| Crystal | Space group | Method | Remark | Calculated E_gap [eV] |
|---|---|---|---|---|
| KAu11Ga20 | P4mm | r2SCAN+rVV10 | - | 0.00 |
| SnSb2Te | R3m, #160 | HSE | - | 0.00 |
| TbNi2Si2 | I4/mmm | r²SCAN | 4f levels left out | 0.00 |
| (SF3)(BF4) | P23 | HSE | - | 7.71 |
| Sc3Ti4N8 | R-3m, #166 | r²SCAN | - | 0.00 |
| Zn2AuInTe4 | I-42m, #121 | r2SCAN+rVV10 | - | 0.62 |
| defect chalcopyrite CdGa2Te4 | - | DD-RSH-CAM with spin-orbit coupling | - | 1.91 |
| Sc2CF2 | C2/m, #12 | HSE | - | 2.18 |
| As4S3 | P2_1/m, #11 | r2SCAN+rVV10 | - | 2.27 |
| YBiFe6(BO3)8 | P2 | r2SCAN+U | - | 2.58 |
| Ba2CaAl2O6 | R-3m | HSE | - | 5.48 |
| ZnGaSnAs3 | C2221 | HSE | - | 0.89 |